Compound  Space group  Method  Result
ScVGe  P4/nmm, no. 129  r2SCAN  mean net atomic charge of Sc from Bader analysis 1.48 e; mean net atomic charge of V from Bader analysis 0.50 e; mean net atomic charge of Ge from Bader analysis -1.97 e
Mg8Au2In3  Cmmm, no. 65  r2SCAN  unscreened Drude plasma energy 5.32 eV; minimum unscreened ħω_p over polarizations 4.78 eV; lowest plasmon energy 10.42 eV; plasmonic figure of merit −ε′/ε″ at 633 nm 0.99; αs (opaque sample) 26 %; visible light transmittance of a 10 nm film 26 %
Ca(H2PO2)2  C2/c, no. 15  r²SCAN+rVV10 shifted to the HSE06 gap  optical absorption edge at 1 μm⁻¹ (direct transitions only) 7.31 eV; calculated E_onset − Eg 0.18 eV; optical absorption edge at 10 μm⁻¹ (direct transitions only) 7.72 eV; α_dir(589 nm) 0.00 per μm; theoretical maximum power conversion efficiency of a 0.5 μm thick solar cell from direct absorption 0.0 %
Ni8In  I4/mmm, no. 139  r2SCAN  enthalpy of formation 0.0 eV/atom
Li2MnCl6  P21/c, no. 14  r²SCAN+U  m*_DOS (electrons) 5.1 m0; electron effective density of states (Nc) at 300 K 2.9e+20 per cm³; energy offset of the next same-spin conduction band 0.00 eV; separation between the spin-up and spin-down conduction band minima 1.80 eV; hole effective mass mp* 13 m0; hole DOS mass mdh 12 m0
GeSb2Se4  R-3m, no. 166  r²SCAN+rVV10  in-plane (ab) hole effective mass 0.19 m0; hole effective mass along [001] 0.31 m0
Mn4Ta2O9  P-3c1  r²SCAN+U  magnetization M 0.0 μB/atom
BaSrSi  Pnma, no. 62  r2SCAN  E_above_hull 62 meV per atom; atomisation energy per atom 3.25 eV/atom; D_calc 3.85 g cm⁻³
Ge3P4  P-43m, no. 215  HSE06  calculated smallest direct band-gap energy Eg,dir 0.82 eV; calculated band gap including spin-orbit coupling 0.77 eV
MnCuAu4  P4/mmm, no. 123  r2SCAN  average volume of manganese atoms by Bader partitioning 10.7 Å³; average volume of copper atoms by Bader partitioning 11.2 Å³; average volume of gold atoms by Bader partitioning 18.9 Å³
Sr6Cu3P5  P42mc, no. 105  r²SCAN+rVV10  electron effective mass m* 0.81 m0
Fr2CdTe2  Ibam  r²SCAN+rVV10  calculated bandgap 2.1 eV
Hf6C3ON2  C2/m, no. 12  r2SCAN  nearest-neighbour bond length d(Hf–C) 2.23 Å; nearest-neighbour bond length d(Hf–N) 2.29 Å; nearest-neighbour bond length d(Hf–O) 2.36 Å
UO2(SeO4)  P21/c, no. 14  r2SCAN  O 2p orbital occupancy per atom 4.6; occupied O 2p band center relative to the valence band maximum -2.16 eV
GdCuIn  P-62m, no. 189  r2SCAN  nearest-neighbour bond length d(Cu–In) 2.77 Å; nearest-neighbour bond length d(Gd–Cu) 3.00 Å
Ba3AsN  Pm-3m  r²SCAN+rVV10  electron effective mass m* 0.34 m0